cluster of 5 rhenium atoms on a bare (10-10)-oriented wurtzite ZnO substrate, prior to any reaction with the substrate by PBEsol (remark: the same calculation in r2SCAN+rVV10 missed its lab check; rests on an intact structure that is metastable against reacting with the surface; the flat form isn't level) -> energy of the heaped or upright form relative to the flat-lying form -1.89 eV
rock-salt GaN co-doped with 4.17 at.% Mg and 4.17 at.% Sn (cation basis), zero external stress, random alloy modelled by one Ga<sub>44</sub>Mg<sub>2</sub>Sn<sub>2</sub>N<sub>48</sub> SQS by HSE06 on r2SCAN+rVV10 geometries (remark: not checked against measurements) -> ΔE<sub>VBM</sub> with respect to the wurtzite phase (aligned at anion sites) 0.11 eV, conduction band minimum relative to that of the wurtzite phase, anion-aligned -1.03 eV
HfO2 in Pca21, Zr on Hf's site next to interstitial O, charge +1, spin 1/2, about C1 symmetry, nucleus: O with 1 O at 1.31 Å, 1 Hf at 2.14 Å and 1 Zr at 2.20 Å, part of the defect and with the most spin by PBEsol on HSE06 geometries (remark: this charge is never the stable one; the electron may be partly the host's own; the sign means little, as η is near 1) -> ¹⁷O C<sub>Q</sub> -13.0 MHz
H<sub>3</sub>O⁺-assisted Si–O bond cleavage by H<sub>3</sub>PO<sub>4</sub> in the low-k organosilicate cluster model Si(OSiH<sub>3</sub>)(CH<sub>3</sub>)<sub>2</sub>-OSiH<sub>3</sub> in aqueous solution, reactants plus 3 explicit H2O, preformed etchant complex conc. 1 M, associative mechanism by B3LYP-D4/C-PCM (remark: this method missed its lab check) -> free energy rise between the two structures that determine the ωB97M-V barrier (25 °C) 88.2 kJ/mol
bulk AlSb (F-43m) in which 1.56% of the aluminum sites are occupied by silicon (impurity density 2.7×10²⁰ cm⁻³), regular array of uncharged dopant atoms, r2SCAN+rVV10-optimized cell of the undoped host, spin-orbit effects omitted by LAK on r2SCAN geometries (remark: not checked against measurements; the conduction band edge is ill-defined) -> doping-induced energy shift of the bottom level of the split CB edge manifold -0.185 eV, spectral weight of the lowest sublevel of the split CBM 20 %, shift with doping of the next-to-lowest level of the split conduction band minimum (CBM) 0.014 eV, spectral weight (split conduction band edge, 2nd-lowest level) 76 %
Be_B-doped cubic BN (F-43m) at 3.12% B-site occupancy (2.7×10^21 cm^-3), periodically repeated neutral dopants, lattice constants fixed at the undoped r2SCAN values, no SOC by r²SCAN (remark: not checked against measurements) -> ε<sub>v</sub> − ε<sub>F</sub> 0.287 eV, E<sub>C</sub> − E<sub>F</sub> 5.250 eV
a regular Si-N bond near the interface of nitrided SiO2 on the polar faces of 4H-SiC, 1.2 Å into the 4H-SiC from interface 2, the C face, (000-1), of 4H-SiC against nitrided SiO2, total charge 0, reaction: among the atoms of Si-N + H2O, a step that breaks O-H and forms N-H and Si-O by r2SCAN+rVV10 (remark: one path at one site in one model; a more direct path may be much lower; not checked against measurements) -> forward reaction barrier 0.46 eV, reverse energy barrier 0.30 eV
AlN, O substituting for N next to H in an interstitial position, total magnetic moment 0 μB for q = +2 and 1 μB for q = +1, metastable configuration at q = +2 by HSE06 (remark: one charge is never the lowest (negative U); the pair isn't bound at some charges; the carrier changes its orbital on the way; one vibration describes it poorly; such barriers missed their lab check, and real ones can be far lower) -> classical barrier for hole capture at charge state +1 (configuration-coordinate diagram) 0.02 eV
F<sub>2</sub>Mg in P4<sub>2</sub>/mnm, rutile-type, (110)[001] shear, all other stress components relaxed by r²SCAN -> true shear stress τ at γ = 1.4% 0.82 GPa, true shear stress τ at γ = 3.5% 2.04 GPa, true shear stress τ at γ = 7% 4.04 GPa, true shear stress τ at γ = 10.5% 5.97 GPa, true shear stress τ at γ = 14% 7.75 GPa, true shear stress τ at γ = 17.5% 9.29 GPa
aqueous SiH<sub>2</sub>F-SiH<sub>3</sub> + H<sub>3</sub>O⁺ reaction (acid hydrolysis of the Si–Si bond in a cluster model of silicon), 3 extra explicit H2O, [etchant] = 1 M, associative pathway by LC-ωPBE-D3(BJ)/SMD//B3LYP-D4 (remark: this method missed its lab check; no saddle was found, so a constrained structure stands in for it; probably too high, as the hydronium must stay beside the bond) -> ΔG‡(TS1) vs. separated reactants (Si–O formation, 25 °C) 55.4 kJ/mol
monoclinic ZrO2 in P21/c, Al on Zr's site next to Sc on Zr's site, charge -1, spin 1/2, about C1 symmetry, nucleus: O with 3 Zr at 2.05 to 2.19 Å, 2.77 Å from the atom with the most spin by r2SCAN on HSE06 geometries (remark: this charge is never the stable one; in a test radical the isotropic part was over 25% off the all-electron value) -> ¹⁷O Fermi contact term -10.3 MHz, ¹⁷O anisotropic HFCC A<sub>aniso</sub> (A∥ = A<sub>iso</sub> + 2A_aniso) -7.80 MHz
the reactant complex of the gas-phase oxidative addition Rh(hfac)(CO) + HI → RhH(hfac)I(CO), singlet; hfac: hexafluoroacetylacetonate by ωB97X-D3(BJ) -> r_I–H (bond cleaved in the reaction) 1.61 Å, MBO of the I–H bond that breaks in the reaction 0.95, r(Rh–I) for the bond made in the reaction 2.58 Å, Mayer bond order of the Rh–I bond formed in the reaction 0.64, r(Rh–H) for the bond made in the reaction 3.15 Å, Mayer bond order of the Rh–H bond formed in the reaction 0.00